DFT results

MAX-phase Cr2AlC, dilute F_C | r²SCAN | heat of solution at saturation: 4.23 eV | change of volume: 9.4 Å³ per solute atom
orthorhombic Sr7In3O2(110) surface (space group No. 65), terminated by Sr over In, Sr and In and, on the other side, terminated by In over Sr | r²SCAN | mean surface energy: 0.66 J/m² | mean tensile surface stress averaged over directions: 0.7 N/m
tetragonal CrNbF6 (space group No. 139) | r2SCAN+U | nearest neighbours (Nb–F): 1.91 Å | nearest neighbours (Cr–F): 1.98 Å
triclinic Ca3Fe3N5(100) surface (space group No. 2), terminated by N over Ca | r²SCAN | surface energy: 1.1 J/m2
monoclinic ordered Hf0.5Zr0.5O2 (space group No. 7), La_Hf–La_Hf center, ordered mixed crystal | r²SCAN (remark: the host may rearrange around La_Hf–La_Hf(+2); La_Hf–La_Hf can rearrange into a lower defect; the host may rearrange around La_Hf(+1)) | binding energy (positive if they attract) (La_Hf(+1) + La_Hf(+1) → La_Hf–La_Hf(+2)): -0.06 eV
ZnO, Na_Zn–F_O center | PBE0 (remark: a level of Na_Zn may be missing) | binding energy (positive if they attract) (F_O(+1) + Na_Zn(-1) → F_O–Na_Zn(0)): 0.95 eV
orthorhombic AgPdGaO4(001) surface (space group No. 74), terminated by half a layer of Ag over 2 O, from the bulk band edges | r²SCAN | ionization potential: 5.3 eV
orthorhombic In2GeS4 (space group No. 62), V_Ge, growth conditions most conducive to defect formation | r2SCAN with HSE06 band edges | formation energy with Fermi level in mid gap: 0.93 eV